DFT results

Task: estimate the ωB97X-D3(BJ) result for the gas-phase reaction Ru(C2H5)Cp(CO)2 + cyclo[NHSiH2NHSiH2] → Ru(cyclo[NSiH2NHSiH2])Cp(CO)2 + C2H6 (second reactant: a molecular model of a silazane ring of two Si; surface modeled: silicon nitride) (remark: a structure keeps a stray imaginary mode).
Answer: H-N distance (reacting bond in the second reactant) 1.00 Å and H-N Mayer bond order (reacting bond in the second reactant) 0.96

Q: What does ωB97X-D3(BJ) give for the gas-phase reaction Ru(cyclo[CHCHCHCHN])(EtCp) + Si(OH)(NH2)3 → Ru(OSi(NH2)3)(EtCp) + cyclo[CHCHCHCHNH] (second reactant: a molecular model of a silanol on nitride; surface modeled: silicon nitride)?
A: The H-N distance (new bond in the second product) is 1.00 Å and the H-N Mayer bond order (new bond in the second product) is 0.99.

Task: estimate the ωB97X-D3(BJ) result for the reactant complex of the gas-phase reaction Si(CH3)3(NHSi(CH3)3) + C6H5OH → Si(CH3)3(OC6H5) + Si(CH3)3(NH2) (singlet; second reactant: a molecular model of a phenolic hydroxyl; surface modeled: an oxidised carbon mask, or a resist).
Answer: H-N distance (bond that the reaction forms) 1.91 Å and H-N Mayer bond order (bond that the reaction forms) 0.10

Q: What does ωB97X-D3(BJ) give for the transition state of the gas-phase reaction Mo(CO)5 + SiH3NHSiH3 → MoH(N(SiH3)2)(CO)5 (singlet path; second reactant: a molecular model of an imide bridge; surface modeled: silicon nitride)?
A: The H-N distance (breaking bond) is 1.69 Å, the H-N Mayer bond order (breaking bond) is 0.14, the Mo-H distance (forming bond) is 1.70 Å, the Mo-H Mayer bond order (forming bond) is 0.57, the Mo-N distance (forming bond) is 2.23 Å and the Mo-N Mayer bond order (forming bond) is 0.48.

Q: What does ωB97X-D3(BJ) give for the gas-phase reaction C6H5NH2 + Si(O)(OSiH3)2 → Si(OH)(OSiH3)2(NHC6H5) (second reactant: a molecular model of a silanone, which is an Si=O; surface modeled: silica)?
A: The H-N distance (broken bond, in the product) is 3.50 Å, the H-N Mayer bond order (broken bond, in the product) is 0.00, the H-O distance (new bond in the product) is 0.96 Å, the H-O Mayer bond order (new bond in the product) is 0.93, the Si-N distance (new bond in the product) is 1.71 Å and the Si-N Mayer bond order (new bond in the product) is 1.16.

Task: estimate the ωB97X-D3(BJ) result for the transition state of the gas-phase reaction CoCp(CO) + Si(NH2)(OSiH3)3 → CoH(NHSi(OSiH3)3)Cp(CO) (singlet path; second reactant: a molecular model of an amino group on oxide; surface modeled: silicon oxynitride).
Answer: H-N distance (breaking bond) 1.53 Å, H-N Mayer bond order (breaking bond) 0.17, Co-H distance (forming bond) 1.45 Å, Co-H Mayer bond order (forming bond) 0.67, Co-N distance (forming bond) 1.93 Å and Co-N Mayer bond order (forming bond) 0.69

Task: estimate the ωB97X-D3(BJ) result for the gas-phase reaction HN(CH3)2 + cyclo[CH2SiH2CH2SiH2] → CH3N(CH3)SiH2CH2SiH2CH3 (second reactant: a molecular model of a carbosilane ring of two Si; surface modeled: a low-k organosilicate).
Answer: H-N distance (broken bond, in the product) 4.30 Å, H-N Mayer bond order (broken bond, in the product) 0.00, H-C distance (new bond in the product) 1.10 Å, H-C Mayer bond order (new bond in the product) 0.93, Si-N distance (new bond in the product) 1.72 Å and Si-N Mayer bond order (new bond in the product) 1.07

Task: estimate the ωB97X-D3(BJ) result for the gas-phase addition Ta((CH3)3CN)(N(CH3)2)3 + NH3 → Ta((CH3)3CNH)(N(CH3)2)3(NH2).
Answer: H-N distance (broken bond, in the product) 2.48 Å, H-N Mayer bond order (broken bond, in the product) 0.00, Ta-N distance (new bond in the product) 2.02 Å, Ta-N Mayer bond order (new bond in the product) 1.21, H-N distance (new bond in the product) 1.01 Å and H-N Mayer bond order (new bond in the product) 0.94

Task: estimate the ωB97X-D3(BJ) result for the product complex of the gas-phase reaction Si(CH3)3(NHSi(CH3)3) + HOSiH2OSiH2OH → Si(CH3)3(OSiH2OSiH2OH) + Si(CH3)3(NH2) (singlet; second reactant: a molecular model of a pair of neighbouring silanols; surface modeled: silica).
Answer: H-N distance (bond that the reaction forms) 1.02 Å and H-N Mayer bond order (bond that the reaction forms) 0.93

Task: estimate the ωB97X-D3(BJ) result for the reactant complex of the gas-phase reaction Mo(N(CH3)2)4 + HOSiH2OSiH2OH → Mo(OSiH2OSiH2OH)(N(CH3)2)3 + HN(CH3)2 (singlet; second reactant: a molecular model of a pair of neighbouring silanols; surface modeled: silica).
Answer: H-N distance (bond that the reaction forms) 1.79 Å and H-N Mayer bond order (bond that the reaction forms) 0.07

Q: What does ωB97X-D3(BJ) give for the reactant complex of the gas-phase reaction MoO2Br2 + cyclo[NHSiH2NHSiH2] → MoO(cyclo[NSiH2NHSiH2])(OH)Br2 (singlet; second reactant: a molecular model of a silazane ring of two Si; surface modeled: silicon nitride)?
A: The H-N distance (bond that the reaction breaks) is 1.01 Å, the H-N Mayer bond order (bond that the reaction breaks) is 0.91, the Mo-N distance (bond that the reaction forms) is 2.23 Å, the Mo-N Mayer bond order (bond that the reaction forms) is 0.46, the H-O distance (bond that the reaction forms) is 2.90 Å and the H-O Mayer bond order (bond that the reaction forms) is 0.00.

Task: estimate the r2SCAN result for the H-N interstitial pair in Ta in Im-3m (108-atom host supercell).
Answer: H-N distance (in the most stable configuration found) 4.08 Å

Task: estimate the ωB97X-D3(BJ) result for the transition state of the gas-phase reaction Ti(N(CH3)2)4 + cyclo[NHSiH2NHSiH2] → Ti(cyclo[NSiH2NHSiH2])(N(CH3)2)3 + HN(CH3)2 (singlet path; second reactant: a molecular model of a silazane ring of two Si; surface modeled: silicon nitride).
Answer: H-N distance (forming bond) 1.36 Å and H-N Mayer bond order (forming bond) 0.36

Task: estimate the ωB97X-D3(BJ) result for the gas-phase proton-transfer reaction RhCl3 + N2H4 → Rh(NH2NH)Cl2 + HCl.
Answer: H-N distance (reacting bond in the second reactant) 1.02 Å and H-N Mayer bond order (reacting bond in the second reactant) 0.99

Q: What does ωB97X-D3(BJ) give for the reactant complex of the gas-phase reaction Si(CH3)2(N(CH3)2)2 + Si(OH)(NH2)3 → Si(CH3)2(N(CH3)2)(OSi(NH2)3) + HN(CH3)2 (singlet; second reactant: a molecular model of a silanol on nitride; surface modeled: silicon nitride)?
A: The H-N distance (bond that the reaction forms) is 1.84 Å and the H-N Mayer bond order (bond that the reaction forms) is 0.09.

Q: What does ωB97X-D3(BJ) give for the product complex of the gas-phase protolysis Rh(Me-amd)(CO)2 + HI → RhI(CO)2 + HMe-amd (singlet; HMe-amd: N,N'-dimethylacetamidine, Me-amd: N,N'-dimethylacetamidinate)?
A: The H-N distance (bond that the reaction forms) is 1.01 Å and the H-N Mayer bond order (bond that the reaction forms) is 0.94.

Task: estimate the ωB97X-D3(BJ) result for the transition state of the gas-phase reaction Si(CH3)2(N(CH3)2)2 + Si(NH2)(OSiH3)3 → Si(CH3)2(N(CH3)2)(NHSi(OSiH3)3) + HN(CH3)2 (singlet path; second reactant: a molecular model of an amino group on oxide; surface modeled: silicon oxynitride).
Answer: H-N distance (forming bond) 1.05 Å and H-N Mayer bond order (forming bond) 0.83

Q: What does ωB97X-D3(BJ) give for the transition state of the gas-phase reaction Si(CH3)3(NHSi(CH3)3) + Si(OH)(NH2)3 → Si(CH3)3(OSi(NH2)3) + Si(CH3)3(NH2) (singlet path; second reactant: a molecular model of a silanol on nitride; surface modeled: silicon nitride)?
A: The H-N distance (forming bond) is 1.08 Å and the H-N Mayer bond order (forming bond) is 0.74.

Q: What does ωB97X-D3(BJ) give for the transition state of the gas-phase reaction Si(CH3)3(N(CH3)2) + Si(OH)(NH2)3 → Si(CH3)3(OSi(NH2)3) + HN(CH3)2 (singlet path; second reactant: a molecular model of a silanol on nitride; surface modeled: silicon nitride)?
A: The H-N distance (forming bond) is 1.07 Å and the H-N Mayer bond order (forming bond) is 0.77.

Task: estimate the ωB97X-D3(BJ) result for the gas-phase reaction NH3 + Si(O)(OSiH3)2 → Si(OH)(NH2)(OSiH3)2 (second reactant: a molecular model of a silanone, which is an Si=O; surface modeled: silica).
Answer: H-N distance (broken bond, in the product) 2.94 Å, H-N Mayer bond order (broken bond, in the product) 0.00, H-O distance (new bond in the product) 0.96 Å, H-O Mayer bond order (new bond in the product) 0.93, Si-N distance (new bond in the product) 1.70 Å and Si-N Mayer bond order (new bond in the product) 1.29

Q: What does ωB97X-D3(BJ) give for the reactant complex of the gas-phase protolysis Cu(iPr-amd) + HCl → CuCl + HiPr-amd (singlet; HiPr-amd: N,N'-diisopropylacetamidine, iPr-amd: N,N'-diisopropylacetamidinate)?
A: The H-N distance (bond that the reaction forms) is 4.06 Å and the H-N Mayer bond order (bond that the reaction forms) is 0.00.